Simulation summary

crystal; symmetry; theory; enthalpy of formation [eV per atom]; experimental value
monoclinic Na7V2F11; C2/m, No. 12; r2SCAN+U; -2.90; -
triclinic Cs6RbPdTe2; P-1, No. 2; DFT-PBE; -0.58; -
orthorhombic Na3VO4; Pmn2_1, No. 31; DFT-r2SCAN; -2.34; Na3VO4 (cubic): formation enthalpy = -1841.4 kJ/mol (298 K)
tetragonal ReF4; P4_2/mnm, No. 136; r2SCAN+rVV10; -2.16; -
monoclinic K2NiIrO6; C2/c, No. 15; r2SCAN+U; -1.20; -
rhombohedral Li3Y2AsP2; R3m, No. 160; DFT-r2SCAN; -1.33; -
BaRhF7; P-1; DFT-r2SCAN; -2.49; -
monoclinic InSiI5; C2/c, No. 15; r2SCAN+rVV10; -0.47; -
tetragonal Rb2PdH4; P4_2/mnm, No. 136; DFT-r2SCAN; -0.34; -
orthorhombic Lu3O4I; Cmcm, No. 63; DFT-r2SCAN; -3.47; -
cubic K2TlBiCl6; Fm-3m, No. 225; r2SCAN+rVV10; -1.56; -
tetragonal MnPbAs; P4/nmm, No. 129; DFT-r2SCAN; -0.19; -
orthorhombic K2MnFeF6; Immm, No. 71; r2SCAN+U; -2.91; -
NiMn2Cr2Se6; P-3m1; r2SCAN+rVV10; -0.73; -
K3TiS4; P3; r2SCAN+rVV10; -1.40; -
monoclinic CoF3; P2_1/c, No. 14; r2SCAN+U; -2.10; CoF3 (R-3c): formation enthalpy = -790 kJ/mol (298 K)
Gd4CN2Se; R-3m; DFT-r2SCAN; -1.47; -
tetragonal LiSrSeF; P4/nmm, No. 129; HSEsol; -2.66; -
trigonal La2CCl2; P-3m1, No. 164; r2SCAN+D4; -1.68; -
monoclinic Rb5S2Cl; P2_1/c, No. 14; r2SCAN+rVV10; -1.46; -
trigonal RbLa2F7; P-3m1, No. 164; r2SCAN+rVV10; -4.17; -
Sc2FeIr3; P63/mmc; DFT-r2SCAN; -0.78; -
orthorhombic NaTi2O4; Cmcm, No. 63; DFT-r2SCAN; -3.02; -
tetragonal RaMnSbAs; P4/nmm, No. 129; DFT-r2SCAN; -0.86; -